r2SCAN+rVV10 predicts that Sr3Te2S (I4/mmm) has a rms displacement along one axis at 0 K (Sr) of 0.046 Å, a rms displacement along one axis at 0 K (Te) of 0.040 Å and a rms displacement along one axis at 0 K (S) of 0.061 Å.

DFT (r2SCAN) predicts that Sr2GeO4 (P21/c) has a rms displacement along one axis at 0 K (Sr) of 0.041 Å, a rms displacement along one axis at 0 K (Ge) of 0.036 Å and a rms displacement along one axis at 0 K (O) of 0.062 Å.

DFT (r2SCAN) predicts that elpasolite Cs2NaYF6 has a rms displacement along one axis at 0 K (Cs) of 0.045 Å, a rms displacement along one axis at 0 K (Na) of 0.065 Å, a rms displacement along one axis at 0 K (Y) of 0.039 Å and a rms displacement along one axis at 0 K (F) of 0.074 Å.

DFT (r2SCAN) gives CsCd(NO2)3 (R3) a rms displacement along one axis at 0 K (Cs) of 0.047 Å, a rms displacement along one axis at 0 K (Cd) of 0.043 Å, a rms displacement along one axis at 0 K (N) of 0.066 Å and a rms displacement along one axis at 0 K (O) of 0.078 Å.

DFT (r2SCAN) predicts that BaZn(BO3)F (P-6) has a rms displacement along one axis at 0 K (Ba) of 0.038 Å, a rms displacement along one axis at 0 K (Zn) of 0.043 Å, a rms displacement along one axis at 0 K (B) of 0.053 Å, a rms displacement along one axis at 0 K (O) of 0.061 Å and a rms displacement along one axis at 0 K (F) of 0.078 Å.

DFT (r2SCAN) gives SrAu2 (Imma) a rms displacement along one axis at 0 K (Sr) of 0.045 Å and a rms displacement along one axis at 0 K (Au) of 0.039 Å.

DFT (r2SCAN) gives SrMg3TiN4 (Cm) a rms displacement along one axis at 0 K (Sr) of 0.042 Å, a rms displacement along one axis at 0 K (Mg) of 0.049 Å, a rms displacement along one axis at 0 K (Ti) of 0.037 Å and a rms displacement along one axis at 0 K (N) of 0.056 Å.

DFT (r2SCAN) gives CrGe (P213) a rms displacement along one axis at 0 K (Cr) of 0.044 Å and a rms displacement along one axis at 0 K (Ge) of 0.042 Å.

r2SCAN+U gives Y3FeO6 (Cmc21) a rms displacement along one axis at 0 K (Y) of 0.035 Å, a rms displacement along one axis at 0 K (Fe) of 0.039 Å and a rms displacement along one axis at 0 K (O) of 0.055 Å.

DFT (r2SCAN) gives Pt3CrO8 (P63mc) a rms displacement along one axis at 0 K (Pt) of 0.025 Å, a rms displacement along one axis at 0 K (Cr) of 0.036 Å and a rms displacement along one axis at 0 K (O) of 0.050 Å.

DFT (r2SCAN) gives BaCa(SeO4)2 (R-3) a rms displacement along one axis at 0 K (Ba) of 0.042 Å, a rms displacement along one axis at 0 K (Ca) of 0.051 Å, a rms displacement along one axis at 0 K (Se) of 0.039 Å and a rms displacement along one axis at 0 K (O) of 0.067 Å.

DFT (r2SCAN) gives BaFe2Al9 (P6/mmm) a rms displacement along one axis at 0 K (Ba) of 0.043 Å, a rms displacement along one axis at 0 K (Fe) of 0.039 Å and a rms displacement along one axis at 0 K (Al) of 0.054 Å.

r2SCAN+rVV10 predicts that LaAgTe2 (P21/c) has a rms displacement along one axis at 0 K (Ag) of 0.048 Å, a rms displacement along one axis at 0 K (La) of 0.039 Å and a rms displacement along one axis at 0 K (Te) of 0.040 Å.

DFT (r2SCAN) gives Rb2CuRhCl6 (Fm-3m) a rms displacement along one axis at 0 K (Rb) of 0.054 Å, a rms displacement along one axis at 0 K (Cu) of 0.057 Å, a rms displacement along one axis at 0 K (Rh) of 0.037 Å and a rms displacement along one axis at 0 K (Cl) of 0.063 Å.

r2SCAN+U gives Sr4CoTaO8 (Cmmm) a rms displacement along one axis at 0 K (Sr) of 0.039 Å, a rms displacement along one axis at 0 K (Co) of 0.033 Å, a rms displacement along one axis at 0 K (Ta) of 0.026 Å and a rms displacement along one axis at 0 K (O) of 0.057 Å.

DFT (r2SCAN) predicts that BaNiSn3 (I4mm) has a rms displacement along one axis at 0 K (Ba) of 0.039 Å, a rms displacement along one axis at 0 K (Ni) of 0.046 Å and a rms displacement along one axis at 0 K (Sn) of 0.039 Å.

DFT (r2SCAN) gives La3In5O12 (Ia-3d) a rms displacement along one axis at 0 K (La) of 0.033 Å, a rms displacement along one axis at 0 K (In) of 0.034 Å and a rms displacement along one axis at 0 K (O) of 0.058 Å.

r2SCAN+rVV10 gives SrCa2SnSe4 (P2/m) a rms displacement along one axis at 0 K (Sr) of 0.043 Å, a rms displacement along one axis at 0 K (Ca) of 0.053 Å, a rms displacement along one axis at 0 K (Sn) of 0.047 Å and a rms displacement along one axis at 0 K (Se) of 0.045 Å.

r2SCAN+rVV10 gives FrAuSiS3 (C2/m) a rms displacement along one axis at 0 K (Fr) of 0.047 Å, a rms displacement along one axis at 0 K (Au) of 0.043 Å, a rms displacement along one axis at 0 K (Si) of 0.053 Å and a rms displacement along one axis at 0 K (S) of 0.058 Å.

r2SCAN+U predicts that ZnMnSi2O6 (C2/c) has a rms displacement along one axis at 0 K (Zn) of 0.043 Å, a rms displacement along one axis at 0 K (Mn) of 0.044 Å, a rms displacement along one axis at 0 K (Si) of 0.041 Å and a rms displacement along one axis at 0 K (O) of 0.057 Å.

DFT (r2SCAN) gives A15 Ti3Pt a rms displacement along one axis at 0 K (Ti) of 0.044 Å and a rms displacement along one axis at 0 K (Pt) of 0.029 Å.

DFT (r2SCAN) predicts that Ba4Cu2O7 (P21/c) has a rms displacement along one axis at 0 K (Ba) of 0.036 Å, a rms displacement along one axis at 0 K (Cu) of 0.038 Å and a rms displacement along one axis at 0 K (O) of 0.061 Å.

r2SCAN+rVV10 gives Sc2S3-type Lu2Se3 a rms displacement along one axis at 0 K (Lu) of 0.034 Å and a rms displacement along one axis at 0 K (Se) of 0.041 Å.

DFT (r2SCAN) predicts that Sr2Cu3O5 (Cmmm) has a rms displacement along one axis at 0 K (Sr) of 0.038 Å, a rms displacement along one axis at 0 K (Cu) of 0.040 Å and a rms displacement along one axis at 0 K (O) of 0.059 Å.

DFT (r2SCAN) gives MgGaAlO4 (P4122) a rms displacement along one axis at 0 K (Mg) of 0.046 Å, a rms displacement along one axis at 0 K (Ga) of 0.034 Å, a rms displacement along one axis at 0 K (Al) of 0.042 Å and a rms displacement along one axis at 0 K (O) of 0.049 Å.

DFT (r2SCAN) gives HfZrTiPd4As4 (Pm) a rms displacement along one axis at 0 K (Hf) of 0.031 Å, a rms displacement along one axis at 0 K (Zr) of 0.036 Å, a rms displacement along one axis at 0 K (Ti) of 0.044 Å, a rms displacement along one axis at 0 K (Pd) of 0.038 Å and a rms displacement along one axis at 0 K (As) of 0.038 Å.

r2SCAN+rVV10 gives Mn2SnS6 (C2/m) a rms displacement along one axis at 0 K (Mn) of 0.043 Å, a rms displacement along one axis at 0 K (Sn) of 0.039 Å and a rms displacement along one axis at 0 K (S) of 0.050 Å.

DFT (r2SCAN) gives IrAsSe (Pca21) a rms displacement along one axis at 0 K (Ir) of 0.025 Å, a rms displacement along one axis at 0 K (As) of 0.033 Å and a rms displacement along one axis at 0 K (Se) of 0.033 Å.

DFT (r2SCAN) predicts that Na2LiGaAs2 (Cmce) has a rms displacement along one axis at 0 K (Na) of 0.075 Å, a rms displacement along one axis at 0 K (Li) of 0.088 Å, a rms displacement along one axis at 0 K (Ga) of 0.044 Å and a rms displacement along one axis at 0 K (As) of 0.044 Å.

DFT (r2SCAN) predicts that O3-NaRhO2 (R-3m) has a rms displacement along one axis at 0 K (Na) of 0.059 Å, a rms displacement along one axis at 0 K (Rh) of 0.029 Å and a rms displacement along one axis at 0 K (O) of 0.050 Å.

r2SCAN+U predicts that GaAlCr2O6 (R3) has a rms displacement along one axis at 0 K (Ga) of 0.035 Å, a rms displacement along one axis at 0 K (Al) of 0.042 Å, a rms displacement along one axis at 0 K (Cr) of 0.034 Å and a rms displacement along one axis at 0 K (O) of 0.049 Å.

DFT (r2SCAN) gives L12 TiIr3 (Pm-3m) a rms displacement along one axis at 0 K (Ti) of 0.040 Å and a rms displacement along one axis at 0 K (Ir) of 0.026 Å.